Simulation summary

Within r2SCAN+rVV10, initially bare a-Al$_2$O$_3$ after replacement of 0.9 O/nm² with Cl (2 Cl per O replaced) (1.11 nm² cell) (remark: a rebuilt layer, which a real surface needn't reach; from a provisional projection; one patch of a glass that a learned potential made) is found to have a mean Cl-Al ICOHP (added Cl bonded to 2 Al) of -4.79 eV and a mean Cl-Al bond order ICOBI (added Cl bonded to 2 Al) of 0.54. initially bare Al(110), after adsorbing 17.8 Cl per nm² (0.90 nm² cell) was studied in r2SCAN+rVV10 (remark: a rebuilt layer, which a real surface needn't reach; from a provisional projection), where its mean Cl-Al ICOHP (added Cl bonded to 1 Al) equals -7.30 eV and its mean Cl-Al bond order ICOBI (added Cl bonded to 1 Al) equals 0.92.